Calculated properties

DFT (r2SCAN) gives the (11-1) surface plane of Ca$_8$Ta$_{11}$PO$_{38}$ (space group P2) a surface energy of 0.86 J/m².

DFT (r2SCAN) gives the (100) surface of CaYF5 (space group C2/c) a surface energy of 0.48 J/m².

DFT (r2SCAN) predicts that the (120) surface plane of BaLaGaO$_4$ (space group P2$_1$2$_1$2$_1$) has a surface energy of 1.01 J/m².

DFT (r2SCAN) predicts that the (010) surface plane of orthorhombic perovskite YScO$_3$ has a surface energy of 1.43 J/m².

DFT (r2SCAN) predicts that the (211) surface plane of Co$_4$Pt$_5$ (space group I4/mmm) has a surface energy of 2.03 J/m².

DFT (r2SCAN) predicts that the (100) surface of Lu2ZrO5 (space group C2/c) has a surface energy of 1.44 J/m².

r2SCAN+rVV10 predicts that the (101) surface plane of beta-SbBr$_3$ has a surface energy of 0.14 J/m².

DFT (r2SCAN) predicts that the (310) surface plane of Pr$_3$CdN (space group Pm-3m) has a surface energy of 1.05 J/m².